Calculated properties

Compound, Symmetry, System, Theory, Plasma frequency ωp of the free electrons [eV]
Li7Mg6Pd6AgSn7, R3, "wavelength: 633, thickness: 10", "r²SCAN+rVV10, from the optical spectrum", 5.43
CaYTe₂, "P4/mmm, tetragonal", -, "r²SCAN, from the optical spectrum", 4.21
Bi₂Hg₄TaF₁₂, "P1, triclinic", "wavelength: 633, thickness: 10", "r²SCAN+rVV10, from the optical spectrum", 3.62
NaSr₂Ta₃O₉, "P3̄c1, trigonal", -, "r²SCAN, from the optical spectrum", 3.94
Sc₃ON₂, "Immm, orthorhombic", -, "r²SCAN, from the optical spectrum", 5.22
LiPo₄Te₃, "P4/nmm, tetragonal", -, "r²SCAN, from the optical spectrum", 7.12
AlReO₄, "I4̄m2, tetragonal", -, "r²SCAN, from the optical spectrum", 2.76
Y2Pt3Al5, Cmc21, -, "r²SCAN, from the optical spectrum", 3.61
CaTi3N4, R-3m, "wavelength: 555, thickness: 200", "PBEsol, from the optical spectrum", 3.92
NaTa₂CN₂, "P3̄m1, trigonal", -, "r²SCAN, from the optical spectrum", 3.85
CuZnS2, R3m, -, "r²SCAN, from the optical spectrum", 2.21
La4InO3, P63/mmc, -, "r²SCAN, from the optical spectrum", 2.91
ScTiN₂, "R3̄m, rhombohedral", "wavelength: 633, thickness: 10", "r²SCAN, from the optical spectrum", 5.74
TbNi4Au, F-43m, -, "r²SCAN, from the optical spectrum", 3.24
MgTi₂WN₄, "P6₃/mmc, hexagonal", -, "r²SCAN, from the optical spectrum", 2.48
La4Al3, I4/mmm, -, "r²SCAN, from the optical spectrum", 2.60
Ir₃In₃Ge₄, "Im3̄m, cubic", -, "r²SCAN, from the optical spectrum", 3.28
NaLi3Cu2Sn2, P3m1, -, "r²SCAN, from the optical spectrum", 4.89
Ca4YIr, I4/m, -, "r²SCAN, from the optical spectrum", 2.65
Pt₂CuAl₆, "P3̄m1, trigonal", -, "r²SCAN, from the optical spectrum", 6.92
Sc₃Se₄, "Cmmm, orthorhombic", -, "r²SCAN+rVV10, from the optical spectrum", 3.47
Sc₁₂Hf₄N₁₅, "Im3̄m, cubic", -, "r²SCAN, from the optical spectrum", 3.58
Mg₃ScO₄, "Pm3̄m, cubic", -, "r²SCAN, from the optical spectrum", 4.00
Li₈Cu₃ZnGe₄, "P4̄3m, cubic", -, "r²SCAN+rVV10, from the optical spectrum", 5.92
Y₈AuP₃S₄, "R3̄m, rhombohedral", -, "r²SCAN, from the optical spectrum", 2.35
Th₂SBr₂, "R3̄m, rhombohedral", -, "r²SCAN+rVV10, from the optical spectrum", 3.55
Ga6ON5, P3m1, -, "r²SCAN, from the optical spectrum", 2.13
Li₁₇Mg₅Pd₇Ge₇Te₄, "R3m, rhombohedral", -, "r²SCAN+rVV10, from the optical spectrum", 3.35
Sr4TlPb3, Im-3m, -, "r²SCAN, from the optical spectrum", 5.60
ScHf₂Ta₃C₆, "C2/m, monoclinic", -, "r²SCAN, from the optical spectrum", 5.74
RhCuAl₂, "Fm3̄m, cubic", -, "r²SCAN, from the optical spectrum", 7.46
Tb₇P₂S₆, "Fm3̄m, cubic", -, "r²SCAN, from the optical spectrum", 4.32